DFT results

GeO2 on Ge(001), O atom (bonded to 2 Ge at 1.77 to 1.83 Å with an angle of 134°; 2.8 Å from the defect's centre; 4.8 Å into the amorphous GeO2 from the interface) at an O vacancy (charge 0; 3.5 Å into the amorphous GeO2 from the interface) in a stack / HSE06 ΔSCF (remark: atoms' shifts narrowly missed their lab check; one small model of the interface) / O 1s core-level shift with respect to the mean binding energy in the interior of a-GeO2 without the defect -0.14 eV
amorphous In3GaZn2O8 capped with amorphous HfO2, O atom (bonded to 1 H at 1.05 Å, 1 Ga at 1.87 Å and 1 In at 2.14 Å; bonded to the added H; 5.9 Å into the amorphous In3GaZn2O8 from the interface) at interstitial H (charge +1; 6.2 Å into the amorphous In3GaZn2O8 from the interface) in a stack / PBEsol ΔSCF on HSE06 geometries (remark: atoms' shifts narrowly missed their lab check; one small model of the interface) / O 1s core-level shift with respect to the mean binding energy in the interior of a-In3GaZn2O8 without the defect 1.19 eV / O 1s ΔBE (initial-state part, ref. mean BE inside a-In3GaZn2O8 without the defect) 0.69 eV / O 1s final-state shift, referenced to the mean peak position in the interior of the pristine amorphous In3GaZn2O8 0.50 eV